DFT results

formula  system  theory  remark  result
Si(100)-2×1 fully terminated by H–Si–Si–H dimers  reaction Si-H* + Pt(acac)2 → Si-Pt(acac)* + Hacac (ligand exchange on a hydrogen-ended surface), cell area 1.18 nm²  r2SCAN+rVV10  -  ΔZPE of adsorption prior to reaction 0.00 eV; zero-point contribution to the reaction energy, with reactants and products each at infinite separation 0.04 eV
GaN(000-1):H  reaction SiH2Cl2(g) + H* → SiH2Cl* + HCl(g) (exchange with a surface group; the molecule's Cl atom bonds to the surface group's H atom, and the rest of the molecule stays on the surface) at a surface N atom, 0.75 ML H coverage, 1.05 nm² surface cell  r2SCAN+rVV10  -  zero-point vibrational energy (ZPVE) correction to the adsorption energy of the reactant before it reacts 0.05 eV; ΔE<sub>ZPE</sub> of the overall reaction, from separated reactants to separated products -0.13 eV
(111) surface of SrF<sub>2</sub>  ligand transfer F* + Hacac → acac* + HF, which hands acac to a top Sr atom (originally bonded to 7 F), 1.29 nm² supercell  r2SCAN+rVV10  -  ΔZPE_ads (before reaction) 0.05 eV; zero-point contribution to the reaction energy with reactants and products both at infinite separation -0.06 eV
amorphous-phase AlOF  ligand transfer F* + AlCl3 → Cl* + AlFCl2, which hands Cl to a top Al atom (originally bonded to 4 F and 2 O), 1.39 nm² supercell  r2SCAN+rVV10  one site of one small amorphous model; the starting site has a lower form  ΔZPE_ads (before reaction) 0.05 eV; zero-point contribution to the reaction energy with reactants and products both at infinite separation -0.01 eV
β-Si3N4(0001) with 6.0 NH2 and 6.0 NH per nm²  etch step (*N)2(*NH)Si(CH3) + HCl(g) → (*N)2(*NH)SiCl + CH4(g) (HCl replacing CH3), 1.50 nm² cell  r2SCAN+rVV10  a proton is already shared or passed in the adsorbed state  zero-point vibrational energy (ZPVE) correction to the pre-reaction adsorption energy 0.14 eV
bare TiN(100) facet  reaction CCTBA → CO* + C11H10Co2O5* (dissociative adsorption), 1.16 nm² supercell  r2SCAN+rVV10  a bond of the adsorbed molecule has already changed  zero-point vibrational energy (ZPVE) correction to the adsorption energy of the reactant before it reacts -0.04 eV
bare rutile GeO2(110)  etch step *GeF + HF(g) → *GeF-F + H (on 1 O) (HF splitting its H-F bond; once the site has reacted with 1 HF), 1.07 nm² cell  r2SCAN+rVV10  sensitive to the slab's thickness  zero-point vibrational energy (ZPVE) correction to the pre-reaction adsorption energy 0.09 eV
hydroxylated MgO(111) with 13.1 bridging OH per nm²  reaction O-H* + TiCl4 → O-TiCl3* + HCl (first ligand exchange), 0.91 nm² supercell  r2SCAN+rVV10  -  zero-point vibrational energy (ZPVE) correction to the adsorption energy of the reactant before it reacts 0.05 eV; ΔE<sub>ZPE</sub> of the overall reaction, from separated reactants to separated products -0.10 eV
β-ZrF<sub>4</sub>(100) slab with one ZrF<sub>4</sub> unit added  ligand transfer F* + CCl4 → Cl* + CFCl3, which hands Cl to the added Zr atom (originally bonded to 6 F), 1.54 nm² supercell  r2SCAN+rVV10  -  ΔZPE_ads (before reaction) 0.03 eV; zero-point contribution to the reaction energy with reactants and products both at infinite separation 0.03 eV
bare (110)-oriented In<sub>0.5</sub>Ga<sub>0.5</sub>As substrate  etch step *Ga + *AsH2 + HF(g) → *Ga-F + AsH3(g) (HF turning AsH2 into AsH3, with its F going to Ga; once the site has reacted with 2 HF), cell area 1.46 nm²  r2SCAN+rVV10  the alloy is an ordered stand-in  zero-point vibrational energy (ZPVE) correction to the pre-reaction adsorption energy 0.08 eV; ZPE contribution to the overall reaction energy (reactants and products both separated) -0.05 eV
hydroxylated α-Al<sub>2</sub>O<sub>3</sub>(0001), with 15.3 bridging OH per nm²  reaction O-H* + Mg(EtCp)2 → O-Mg(EtCp)* + EtCpH (first ligand exchange), cell area 1.37 nm²  r2SCAN+rVV10  a ligand has slipped in that state  ΔZPE of adsorption prior to reaction -0.02 eV
hydroxylated wurtzite ZnO(0001), with 5.6 bridging OH per nm²  reaction OH* + H2S → SH* + H2O (surface group's replacement), 1.08 nm² cell  r2SCAN+rVV10  the polar slab has an unscreened field  zero-point vibrational energy (ZPVE) correction to the adsorption energy of the reactant before it reacts 0.04 eV
H-covered Ge(001)-2×1  reaction GeH3SiH3(g) + H* → GeH3* + SiH4(g) (exchange with a surface group; the molecule's Ge atom gives one of its own H atoms to the leaving group, and takes the surface's) at a surface Ge atom, 2.56 nm² cell  r2SCAN+rVV10  -  zero-point vibrational energy (ZPVE) correction to the adsorption energy of the reactant before it reacts 0.03 eV; ΔE<sub>ZPE</sub> of the overall reaction, from separated reactants to separated products -0.01 eV
(100) surface of LiF  ligand transfer F* + SiFCl3 → Cl* + SiF2Cl2, which hands Cl to a top Li atom (originally bonded to 5 F), 1.18 nm² supercell  r2SCAN+rVV10  -  ΔZPE_ads (before reaction) 0.01 eV; zero-point contribution to the reaction energy with reactants and products both at infinite separation 0.01 eV
non-crystalline Si<sub>2</sub>N<sub>2</sub>O with functional groups at areal densities of 1.7 nm⁻² (NH<sub>2</sub>), 3.4 nm⁻² (OH) and 3.4 nm⁻² (NH)  etch step (*O)SiF3 + HF(g) → *OH + SiF4(g) (HF breaking the last Si-O back bond, with a neighbouring group of the surface as the proton's relay; once the site has reacted with 2 HF; the site also has a dative bond to *NH2), the Si atom with initial neighbours F 1.64 Å, F 1.64 Å, F 1.67 Å, N 1.74 Å, O 1.77 Å, cleaving its 1.77 Å bond, 1.18 nm² slab cell  r2SCAN+rVV10  one patch of a glass that a learned potential made; one site of one small amorphous model; the reference surface relaxed to a lower form; the surface is metastable, as it has a lower form  zero-point vibrational energy (ZPVE) correction to the pre-reaction adsorption energy 0.07 eV